At the AM05 level, Ta substituting for Hf in CuBiHfS4 [Imma] (1 in 4) (remark: doubtful: it includes the strain energy of another functional's geometry) shows a ΔE_sub of 2.0 eV.